First-principles data

Q: What does HISS + one-dimensional multiphonon theory with HSE06 coupling give for a Ru-on-Al substitution in corundum (aluminium oxide) (N↑ − N↓ equivalent to 1 μB at q = -4 and 0 μB at q = -5) (remark: one charge is never the lowest (negative U); an unsure charge correction; the repulsion is overstated; such values missed their lab check badly, and real capture can be far faster)?
A: The direct multiphonon capture cross-section at 300 K (electron capture at charge -4) is 2.3e-21 cm².

Q: What does DD-PBE0 on HSE06 geometries give for Sb on Si's site next to a vacancy of Si in diamond cubic Si [Fd-3m] (charge -2, spin 1/2, about D3d symmetry, nucleus: Si with 3 Si at 2.34 to 2.39 Å and 1 Sb at 2.82 Å, with the most spin, mean of 6 alike) (remark: probably depends on the cell's size; sensitive to the k-mesh; rough, as it's sensitive to the k-mesh; the isotropic part lacks core polarization)?
A: The isotropic ²⁹Si hyperfine coupling a is -39.2 MHz and the axial ²⁹Si hyperfine coupling b (A∥ = a + 2b) is -5.92 MHz.

Task: estimate the r2SCAN+rVV10 result for one H2O molecule in amorphous SiOCN (hydrogen content 11 at.%, cell composition Si$_{40}$O$_{40}$N$_{18}$C$_{10}$H$_{14}$) (transition state at the bottleneck of one simulation cell, in a ring of 8 Si, 1 C, 2 N and 5 O atoms, centered 2.09 Å from the nearest atom of the unperturbed glass, shortest contact H–O 1.72 Å) (remark: the glass is a bond-switching model; for the intact gas, which may also react with the glass).
Answer: Bader charge of the molecule -0.03 e, longest bond length in the molecule 0.970 Å, largest displacement of an atom of the glass 0.12 Å and strain energy of the glass 0.08 eV

Task: estimate the rev-vdW-DF2 result for hexafluoroacetylacetone (enol) adsorbed on Ru(0001), with a quarter layer of O in hcp hollows (2×2) (coverage 0.99 per nm², intact) (remark: not checked against measurements).
Answer: adsorption energy (negative if bound) -1.06 eV

Q: What does RPBE ΔSCF on r2SCAN+rVV10 geometries give for a C atom (bonded to 3 H and N; one of 2 alike) of gaseous dimethylamine (HNMe2) (single molecule in vacuum)?
A: The core-level C 1s binding energy (from the vacuum level, calibrated to one measured line) is 291.35 eV and the core-level C 1s binding-energy shift (relative to C bonded to 4 H in gaseous CH4) is 0.51 eV.

Task: estimate the RPBE//rev-vdW-DF2 result for the reaction Si(CH3)2(OC(CH3)(CHC(CH3)(O)))* → acac* + Si(CH3)2* on Mo(110) (acac: acetylacetonate) (remark: not checked against measurements).
Answer: reaction energy (each species adsorbed separately) -0.49 eV

Q: What does DD-PBE0 on HSE06 geometries give for the complex formed by a B-on-Si substitution and a Mg-on-Si substitution in alpha-quartz silicon(IV) oxide [P3$_{2}$21] (charge -2, spin 1/2, about C1 symmetry, nucleus: O with 1 B at 1.47 Å and 1 Mg at 2.00 Å, with the most spin)?
A: The isotropic ¹⁷O hyperfine coupling a is -60.5 MHz, the axial ¹⁷O hyperfine coupling b (A∥ = a + 2b) is -138 MHz, the quadrupole coupling eQVzz/h of ¹⁷O is -15.5 MHz and the net spin on the atom (in its Voronoi cell) is 0.928 electrons.

Task: estimate the r2SCAN+rVV10 result for a shorted Hf$_{0.5}$Zr$_{0.5}$O$_{2}$-based FeCAP (Pca21 phase, (111) orientation) with Ir(111) electrodes (4 cation planes thick, ordered alloy, fcc Ir strained to fit the film, abrupt single-domain model, polarization counted from cubic fluorite, at the interface that the polarization points toward) (remark: not checked against measurements).
Answer: distance from the film's outermost cations to the electrode's first plane 2.77 Å, buckling of the electrode's first plane 0.18 Å, Bader charge of the nearer half of the electrode -1.39 e/nm², mean Bader charge of the film's outermost O -1.24 e and greatest height of the film's O beyond its outermost cations 0.78 Å

Q: What does rev-vdW-DF2//r2SCAN+rVV10 give for the reaction Hf* + F* + CH4(g) → Hf(CH3)* + HF(g) at a top Hf atom (originally bonded to 6 F) on HfF$_{4}$ (100) (surface unit cell of 1.52 nm²) (remark: not checked against measurements)?
A: The reaction energy of the ligand's uptake is 2.30 eV.

Task: estimate the scalar-relativistic r2SCAN result for an isolated pair of neutral Cl and V atoms (lowest electronic state found, spin-unrestricted).
Answer: expectation value of S² (1.8 Å apart) 6.02 and expectation value of S² (2 Å apart) 6.02

Task: estimate the r2SCAN+rVV10 on rescaled rev-vdW-DF2 geometries result for H absorbed interstitially just under the Al-terminated RuAl(100) surface (energetically most favourable site 2.15–4.3 Å into the slab, at 1.4 H atoms per square nanometre) (remark: the same calculation in rev-vdW-DF2 missed its lab check on pure metals).
Answer: absorption energy (H taken from gaseous ½ H2, negative if exothermic) 0.35 eV and energy relative to H on the surface 0.57 eV

Q: What does r2SCAN+rVV10//rev-vdW-DF2 give for Ta(CH$_{3}$O)$_{3}$ adsorbed on the Al-terminated Al$_{3}$Ta(110) surface (remark: the same calculation in rev-vdW-DF2 missed its lab check)?
A: The formation energy (against Ta(s), CH4(g), H2O(g) and H2(g)) is -0.23 eV.

Q: What does ωB97M-V/C-PCM//B3LYP-D4 give for the aqueous cleavage of the Ge-S bond of Ge(OH)3-SGeH3 (a cluster model of sulfur-passivated germanium) by water (3 further explicit waters, in pure water, associative path) (remark: this method missed its lab check)?
A: The Gibbs energy barrier at 25 °C (largest rise from the reactants or any minimum reached first) is 93.1 kJ/mol and the log10 of the Eyring rate per bond in s⁻¹ (25 °C, in pure water) is -3.5.

Q: What does r2SCAN + harmonic transition-state theory give for model 2 of the a-HfO$_{2}$/a-SiO$_{2}$ interface with a nearby oxygen vacancy (1.2 Å into the amorphous SiO2 from interface 1, total charge 0, reaction: Si-Si + a free H atom → Si• + H-Si, or a bridge of H) (remark: one path at one site in one model; only H's modes are counted; no tunnelling; not checked against measurements)?
A: The kinetic isotope effect on the forward rate, hydrogen over deuterium (at 125 °C) is 1.3, the kinetic isotope effect on the forward rate, hydrogen over deuterium (at 400 °C) is 1.4, the kinetic isotope effect on the reverse rate, hydrogen over deuterium (at 125 °C) is 4.1 and the kinetic isotope effect on the reverse rate, hydrogen over deuterium (at 400 °C) is 2.2.

Task: estimate the HSE06 on r2SCAN+rVV10 geometries result for a free-standing HfO$_{2}$ slab (parent phase: tetragonal P42/nmc, orientation: (110), cation layers: 2) (indexed using lattice constants 3.6 × 3.6 × 5.2 Å, uncoated, symmetry-restricted variable-cell relaxation in plane, as-cut area basis) (remark: not checked against measurements; the film left that phase as it relaxed, and what it became depends on the search).
Answer: excess energy per surface area (mean of both faces, relative to the crystal) 2.363 J/m², energy relative to the bulk monoclinic (P21/c) phase 2072.0 meV per cation and magnitude of the difference between its faces' vacuum levels 0.00 eV

Q: What does rev-vdW-DF2//r2SCAN+rVV10 give for the reaction HfCl4 → HfCl3* + Cl* (opening one of the surface's Si-N bonds) on amorphous Si$_{3}$N$_{4}$ slab terminated by F (4.3 per nm²) and NH (4.3 per nm²) (1.16 nm² surface unit cell) (remark: r2SCAN+rVV10 missed its lab check on barriers; its edge-sharing tetrahedra may be unusually reactive; one patch of a glass that a learned potential made; the saddle covers only part of the step; the slab has a lower form)?
A: The activation barrier (from the adsorbed state) is 1.14 eV and the transition-state energy (relative to the separated reactants) is 0.35 eV.

Q: What does hybrid DFT (HSE06) give for a Ga-on-Hf substitution in monoclinic ordered Hf$_{0.5}$Zr$_{0.5}$O$_{2}$ [Pc] (N↑ − N↓ equivalent to 0 μB at q = -1 and 1 μB at q = -2) (remark: one charge is never the lowest (negative U); from an extrapolated curve; such values missed their lab check)?
A: The relaxation energy (charge -2, from the geometry of charge -1) is 1.13 eV and the Huang Rhys factor (charge -2, from the geometry of charge -1) is 33.

Q: What does HSE06 + one-dimensional multiphonon theory give for Ga on N's site in wurtzite GaN [P63mc] (net spin 2 μB at charge +2 and 3 μB at charge +1) (remark: the carrier changes its orbital on the way; other routes probably dominate; depends on where the coupling is taken; such values missed their lab check badly, and real capture can be far faster)?
A: The direct multiphonon capture cross-section at 300 K (electron capture at charge +2) is 6.4e-20 cm², the direct multiphonon capture cross-section at 150 K (electron capture at charge +2) is 6.9e-21 cm², the direct multiphonon capture cross-section at 450 K (electron capture at charge +2) is 4e-19 cm², the direct multiphonon capture coefficient at 300 K (electron capture at charge +2) is 1.7e-12 cm³/s and the activation energy of the capture cross-section near 300 K (electron capture at charge +2) is 0.11 eV.

Q: What does r2SCAN on HSE06 geometries give for the complex formed by a P-on-Ge substitution and a Si vacancy in zinc-blende Si$_{0.5}$Ge$_{0.5}$ (an ordered alloy, charge -2, spin 1/2, about Cs symmetry, nucleus: Si with 4 Ge at 2.40 to 2.42 Å, 6.32 Å from the atom with the most spin, mean of 2 alike)?
A: The net spin on the atom (in its Voronoi cell) is 0.019 electrons.

Task: estimate the hybrid DFT (HSE06) result for an O vacancy in baddeleyite (zirconium oxide) (charge +1, spin 1/2, on the O site with 3 Zr at a mean 2.09 Å, about C1 symmetry, nucleus: Zr with 6 O at 2.04 to 2.26 Å, with the most spin) (remark: hardly checked against measurements for such a metal; much of the isotropic part may be the PAW potential's error; the isotropic part is numerically unsure by about 3 MHz; the orbital term is left out, and may be large; the isotropic part lacks core polarization).
Answer: isotropic ⁹¹Zr hyperfine coupling a -74.1 MHz

Task: estimate the RPBE//rev-vdW-DF2 result for the reaction AlClI3* → AlClI2* + I* on Al/Co-terminated CoAl(110) (remark: this method puts whole depositions too far uphill; an adsorbate has partly split).
Answer: reaction energy (each species adsorbed separately) -1.59 eV

Task: estimate the LC-ωPBE-D3(BJ)/SMD//B3LYP-D4 result for Si–N bond cleavage in SiH$_{3}$-NHSiH$_{3}$ (H-rich nitride or polysilazane model cluster) via acidic hydrolysis with aqueous H$_{3}$O⁺ (3 extra explicit H2O, [etchant] = 1 M, associative pathway) (remark: this method missed its lab check).
Answer: Gibbs energy of the reactant complex relative to the separated reactants (25 °C) 31.4 kJ/mol, Gibbs energy of the intermediate relative to the separated reactants (adduct, 25 °C) 12.8 kJ/mol and Gibbs energy of the product complex relative to the separated reactants (25 °C) -23.3 kJ/mol

Q: What does DFT (r2SCAN) give for a free-standing (111) slab, 0.74 nm thick, of cubic nickel monoaluminide [Pm$\bar{3}$m] (9 atomic layers thick, Al-terminated top and bottom, top side covered with 7.1 ordered Cl adatoms per nm²)?
A: The density of states at the Fermi level (per atom of the conductor) is 0.503 states/(eV atom).

Q: What does DFT (r2SCAN) give for a free-standing (001) slab, 0.78 nm thick, of tetragonal moly disilicide [I4/mmm] (6 atomic layers, Si termination top and bottom, bulk-truncated d$_{12}$(Si–Mo) = 1.29 Å, ordered O adatoms (9.7 nm⁻²) on the top face only, 300 K, I ∥ [110]) (remark: not checked against measurements; partly reconstructed from the ideal cut)?
A: The ballistic conductance per width (Fermi level shifted by -0.2 eV) is 4.34 G₀/nm, the ballistic conductance per width (Fermi level shifted by -0.1 eV) is 3.46 G₀/nm, the ballistic conductance per width (Fermi level shifted by +0.1 eV) is 2.94 G₀/nm and the ballistic conductance per width (Fermi level shifted by +0.2 eV) is 3.75 G₀/nm.